Simulation summary

Y₅Ir₂O₁₂ [C2/m, no. 12] by r²SCAN -> hole mass (along b) 2.7 m_e, hole mass (at 6° from a) 13 m_e, hole mass (at 6° from the normal to the ab plane) 17 m_e
Rb₂LaScS₄ [P2/m, no. 10] by r²SCAN+rVV10 -> hole mass (at 5° from a) 0.50 m_e, hole mass (along b) 1.1 m_e, hole mass (at 5° from the normal to the ab plane) 4.3 m_e
CdThV₂O₈ [I-4m2, no. 119] by r²SCAN -> hole mass (in the ab plane) 4.2 m_e, hole mass (along c) 7.2 m_e
C₂₂H₂₄N₄O₄Zn [P-1, no. 2] by r²SCAN+rVV10 -> hole mass (at 5° from [1−10]) 26 m_e
BaSr₂CdBr₈ [P2/m, no. 10] by r²SCAN+rVV10 -> hole mass (at 17° from [101]) 3.5 m_e, hole mass (along b) 16 m_e, hole mass (at 18° from [10−1]) 16 m_e
SrTiTeO₆ [P312, no. 149] by r²SCAN -> hole mass (in the ab plane) 9.6 m_e, hole mass (along c) 4.1 m_e
FeP₂O₇ [Cc, no. 9] by r²SCAN+U -> hole mass (at 2° from [101]) 3.5 m_e, hole mass (along b) 11 m_e, hole mass (at 17° from [10−1]) 35 m_e
Na₃Cu₃P₂ [R-3m, no. 166] by r²SCAN -> hole mass (in the ab plane) 0.49 m_e, hole mass (along c) 2.1 m_e
Li2PbTeO6 [Pnn2] by r²SCAN -> hole mass (along c) 1.9 m_e, hole mass (along a) 7.4 m_e, hole mass (along b) 9.9 m_e
RbK₂GdCr₂O₈ [C2, no. 5] by r²SCAN+U -> hole mass (at 3° from the normal to the bc plane) 3.2 m_e, hole mass (along b) 6.0 m_e, hole mass (at 3° from c) 25 m_e
CaCu₂SiSe₄ [I-42m, no. 121] by r²SCAN -> hole mass (in the ab plane) 1.0 m_e, hole mass (along c) 0.64 m_e
MgMnB₂O₅ [P-1, no. 2] by r²SCAN+U -> hole mass (at 3° from a) 2.0 m_e, hole mass (at 5° from c) 44 m_e
FeGaSbO6 [C2/c] by r²SCAN+U -> hole mass (at 19° from the normal to the ab plane) 1.6 m_e, hole mass (along b) 2.1 m_e, hole mass (at 19° from a) 5.2 m_e
Li₂MgZnF₆ [R3, no. 146] by r²SCAN -> hole mass (in the ab plane) 25 m_e, hole mass (along c) 9.3 m_e
BaGd2ZnO5 [Pnma] by r²SCAN -> hole mass (along b) 0.63 m_e, hole mass (along a) 1.0 m_e, hole mass (along c) 12 m_e
Cs₃TeSe [P-6, no. 174] by r²SCAN+rVV10 -> hole mass (in the ab plane) 5.7 m_e, hole mass (along c) 0.75 m_e